{"compound": "uncovered Ru(0001) compared with a SiOCH surrogate, methylated amorphous SiO2 carrying 2.8 Si-bound CH3 and 1.4 OH per nm²", "system": "initial uptake of bis(acetylacetonato)dicarbonylruthenium after the inhibitor aniline (100 Pa; a full layer wherever it stays), precursor at 10 Pa", "method": "transition-state theory on r2SCAN+rVV10 (no better than guessing on published processes)", "remark": "this method missed its lab check on sticking probabilities; first steps on ideal surfaces, not a film's selectivity; one patch of a glass that a learned potential made; the limits are for a further step that takes 1 s or no time; the slab may have a lower form; this approach missed its lab check on selectivity; uptake on Ru(0001) may be too high; uptake on SiOCH is rough", "minimum log10 ratio of the uptake rate on Ru(0001) to that on SiOCH at 150 °C": 10.5, "upper limit of log10(R_Ru(0001)/R_SiOCH) for uptake at 150 °C": 12.1}